a free-standing (111) film of 3 cation layers cut from polar orthorhombic (Pca21) ZrO2, polar axis c, 1×2 cell, with 1 × (O²⁻ added on the positive face and O²⁻ taken off on the negative face) per 92 Å² cell by LDA on r²SCAN+rVV10 geometries (remark: not checked against measurements) → surface energy (mean of both faces) 1.45 J/m2, E_rel (reference: bulk monoclinic P21/c) 730.9 meV per cation, ΔE_bulk of the parent phase relative to the m-phase (P21/c) 40.1 meV per cation, total-energy difference from the pristine slab per charge pair introduced at the surfaces (negative = stabilizing) -0.112 eV, vacuum-level shift on going from the negatively to the positively polarised face 0.11 eV
c-HfO2 (111) slab in vacuum (Fm-3m, 5 cation layers), at -1.5% biaxial strain, bare, held to its symmetry by LDA on r²SCAN+rVV10 geometries (remark: not checked against measurements; keeps its phase only while its symmetry is held) → surface energy (mean of both faces, relative to the equally strained crystal) 1.16 J/m2, energy difference ΔE relative to the undeformed monoclinic (P21/c) bulk crystal 475.2 meV per cation, magnitude of the vacuum-level offset between the two faces 0.00 eV